When the (10-10) CoGa2Al6 surface (P-62m, No. 189) (11.8-Å-thick slab) is calculated with DFT (r2SCAN), the E_vac − EF is 4.31 eV.